Q: What does HISS give for MgTiBr₆ (R3̄, #148)?
A: The Debye temperature (elastic) is 227.6 K.

Task: estimate the DFT-PBEsol result for NaScSe₂ (P3m1, #156) (lattice parameters set to CuScSe₂ values) (remark: doubtful).
Answer: average electron effective mass 0.97 m0

Task: estimate the rSCAN result for Pb₂SnTiO₆ (P4/mmm, #123).
Answer: orientationally averaged effective hole mass (harmonic average) 0.508 m0

Task: estimate the DFT-HSE06 result for CsIF₆ (cesium hexafluoroiodate(V)) (R3̄m, #166) (remark: doubtful: two programs disagree under PBEsol).
Answer: theoretical direct band gap 5.348 eV and median optical transition energy 10.28 eV